Computed values

r²SCAN+rVV10 with HSE06 band edges run on vertical MoₓW₁₋ₓS₂ (x = 0.25)/WSSe heterostructure of monolayers finished: electron barrier from the lower sheet into the upper = -0.559 eV
r²SCAN+rVV10 with HSE06 band edges run on K₂SO₄(100)/ZnGa₂O₄(111) interface finished: valence offset (film less substrate) = -1.41 eV, conduction offset (film less substrate) = 1.75 eV